DFT results

r2SCAN+rVV10 gives Ca-doped wurtzite Al0.75Sc0.25N with 6.25% cation substitution and compensating N vacancies on 2.08% of N sites (stress-free, single Al33Sc12Ca3N47 special quasirandom structure, collective polarization reversal through the hexagonal-BN-like intermediate) (remark: this method missed its lab check; real films switch at far lower fields) an intrinsic switching field from the maximum slope of the energy path, forward of 16.0 MV/cm and a homogeneous-switching coercive field from the path's steepest slope, backward of 12.1 MV/cm.